Simulation summary

When orthorhombic Pca2_1 HfO₂ with Gd and Si on 6.25% and 3.12% of the cation sites and compensating V_O on 1.56% of the O sites (stress-free, one quasi-random Hf29Gd2SiO63 cell, uniform polarization reversal through the tetragonal structure) is calculated with DFT (PBEsol) (remark: the same calculation in r2SCAN+rVV10 missed its lab check; real films switch at far lower fields), the homogeneous-switching coercive field from the path's steepest slope, forward is 10.2 MV/cm and the intrinsic coercive field from the maximum slope of the switching path, backward is 8.2 MV/cm.